DFT results

When a vanadium atom occupying an aluminum lattice site in α-alumina (charge +1, spin 1/2, about C1 symmetry, nucleus: O with 3 Al at 1.87 to 2.00 Å and 1 V at 2.00 Å, 2.0 Å from the atom with the most spin) is calculated with r2SCAN on HSE06 geometries (remark: in a test radical the isotropic part was over 25% off the all-electron value), the isotropic ¹⁷O hyperfine coupling a is -2.75 MHz and the axial ¹⁷O hyperfine coupling b (A∥ = a + 2b) is -3.14 MHz.
We ran r2SCAN on HSE06 geometries on Ca on Hf's site next to Ti on Hf's site in monoclinic HfO2 (P21/c) (charge -1, spin 1/2, about C1 symmetry, nucleus: O with 3 Hf at 2.05 to 2.13 Å, 2.73 Å from the atom with the most spin) (remark: this charge is never the stable one; in a test radical the isotropic part was over 25% off the all-electron value) and found that its isotropic ¹⁷O hyperfine coupling a is -5.30 MHz and its axial ¹⁷O hyperfine coupling b (A∥ = a + 2b) is -4.44 MHz.